First-principles data

* Cu6AgPt in P4/mmm, #123: GGA-PBEsol elastic modulus C44 92.80 GPa, Poisson's ratio (Voigt–Reuss–Hill average) 0.339, speed of sound (longitudinal, polycrystalline) 4.747 km/s, speed of sound (shear waves, polycrystal) 2.342 km/s, θ_D from elastic constants 337.2 K
* CrHfCN in P3m1, #156: OFR2 (remark: not the ground state) N(E) within ~0.2 eV of E_F 0.291 states/eV per atom, spin polarization near E_F 6.09 %, largest local magnetic moment (spin contribution) 2.378 Bohr magnetons
* Co5Ge in P-3m1, #164, under 10 GPa pressure: HSE06 hybrid DFT computed band gap E_g 0.00 eV
* Au2TiHf in C2/m, #12, uniaxial strain ε = +1.2% along [100]: HISS magnetization M 0.41 μB per atom
* GaSbSe in Cm, #8, under 2 GPa pressure: HSE06 hybrid DFT computed smallest valence-to-conduction band gap at the same k-point 2.139 eV
* AlGaNAs in Pmm2: vdW-DF-cx N(E) within ~0.4 eV of E_F 0.136 states/eV per atom
* SnHgCu2S4 in I-42m, #121, under 8 GPa pressure: WC cell volume per atom 19.4 A^3/atom
* HgTe in P63/mmc, #194: optPBE-vdW N(E) within ~0.2 eV of E_F 0.605 states/eV per atom, average v_F 2.284 10⁵ m/s